Simulation summary

Crystal; Space group; Case; Theory; Remark; Result
SnSi4Ge11; Pm; biaxially strained by +1% in the (010) plane; PBEsol; -; "energy relative to the unstrained cell 2.217 meV/atom; mean in-plane stress, positive in tension 1.583 GPa"
Hf2Zr2CN3; R3m; under uniaxial strain of +3% in the [0001] direction; PET-OMat-S (machine-learned potential); -; "energy relative to the unstrained cell 10.59 meV/atom; uniaxial stress, positive in tension 9.501 GPa"
3C-carborundum; -; under biaxial strain of +3% in the (001) plane, other dimensions fixed; PET-OMat-S (machine-learned potential); -; "energy relative to the unstrained cell 27.45 meV/atom; mean in-plane stress, positive in tension 13.14 GPa"
TlAlSe2; I4/mcm; biaxially strained by +0.75% in the (100) plane; LDA; -; "energy relative to the unstrained cell 0.649 meV/atom; mean in-plane stress, positive in tension 0.628 GPa"
Pb2HfTiO6; I4/m; +1.5% uniaxial strain along [100]; PBE; -; "energy relative to the unstrained cell 1.667 meV/atom; uniaxial stress, positive in tension 2.862 GPa"
GaAl3N4; P-43m; biaxially strained by -3% in the (001) plane; PBEsol; -; "energy relative to the unstrained cell 17.82 meV/atom; mean in-plane stress, positive in tension -9.200 GPa"
NbMo; Cmmm; -2% biaxial strain in the (001) plane; MACE-MPA-0 (machine-learned potential); -; "energy relative to the unstrained cell 14.64 meV/atom; mean in-plane stress, positive in tension -7.248 GPa"
rhombohedral silver bismuth diselenide; -; under uniaxial strain of +3% in the [0001] direction; MACE-MPA-0 (machine-learned potential); -; "energy relative to the unstrained cell 2.983 meV/atom; uniaxial stress, positive in tension 1.287 GPa"
Si7C4Ge3; Imm2; biaxially strained by -2.4% in the (001) plane; PBEsol; doubtful; energy relative to the unstrained cell 12.14 meV/atom
Ba2SnTiO6; Fm-3m; biaxially strained by +1% in the (001) plane; PBE; -; "energy relative to the unstrained cell 2.225 meV/atom; mean in-plane stress, positive in tension 2.758 GPa"
Si3C; P3m1; under biaxial strain of +2.4% in the (0001) plane, other dimensions fixed; SevenNet-0 (machine-learned potential); doubtful: it relaxed to a cell whose proportions differ from the given one's by over 8%; "energy relative to the unstrained cell 8.453 meV/atom; mean in-plane stress, positive in tension 3.712 GPa"
Cu3Al5; Pm; under uniaxial strain of -1% in the [100] direction; PBE; doubtful; energy relative to the unstrained cell 0.702 meV/atom